Calculated properties

hydroxylated m-HfO<sub>2</sub>(-111) (2.3 terminal OH/nm², 2.3 bridging OH/nm²), reaction O-H* + HfCp(NMe2)3 → O-Hf(C5H5)(NMe2)2* + HNMe2 (HfCp(NMe2)3 = (cyclopentadienyl)tris(dimethylamido)hafnium), surface cell area 1.31 nm², p = 10 Pa; transition-state theory on r2SCAN+rVV10 (remark: not checked against measurements); E<sub>A</sub> (Arrhenius) for volatile product desorption at 250 °C: 0.64 eV; log10(A<sub>des</sub> / s⁻¹) for the gaseous product at 250 °C: 18.5; lg(k<sub>des</sub>/s⁻¹) for gaseous product desorption, T = 250 °C: 12.3